Simulation summary

Within DFT-r2SCAN, Cd3S2Te (Cm) (P1 order) is found to have a formation energy from the elements of -0.68 eV/atom. Within DFT-r2SCAN, monoclinic Fe2Pt3Ni3 (Cm) is found to have a formation energy from the elements of -0.09 eV/atom. Within PET-OMat-S (machine-learned potential), Cs2CaCd2Te4 (C2/m) is found to have a formation energy from the elements of -0.99 eV/atom. Ag2SnBiTe4 (Imma) (Imma order with 62% unlike pairs) was studied in PET-MAD-S 1.6 (machine-learned potential), where its formation energy from the elements equals -0.14 eV/atom. orthorhombic Rb2Li2ZrTe4 (C222) was studied in PET-MAD-S 1.6+D3(BJ) (machine-learned potential), where its formation energy from the elements equals -1.22 eV/atom. orthorhombic Zr3FeCu (Fmmm) was studied in PET-OMat-S (machine-learned potential), where its formation energy from the elements equals -0.12 eV/atom. Within DFT-HSE06, MgHg3S4 (P-43m) is found to have a formation energy from the elements of -0.57 eV/atom. Nb5VCoCu (Pmm2) was studied in PET-OMat-S (machine-learned potential), where its formation energy from the elements equals 0.05 eV/atom. Within r2SCAN+D3(BJ), monoclinic Nb2Re2S7Te (Pm) is found to have a formation energy from the elements of -0.98 eV/atom. orthorhombic LiAgScAlSe4 (Aem2) was studied in DFT-HSE06, where its formation energy from the elements equals -1.15 eV/atom. Within DFT-HSE06, K6AsBi (P-6m2) is found to have a formation energy from the elements of -0.39 eV/atom. triclinic PPbF7 (P-1) was studied in optB86b-vdW (remark: doubtful: it includes the strain energy of another functional's geometry), where its formation energy from the elements equals -2.63 eV/atom.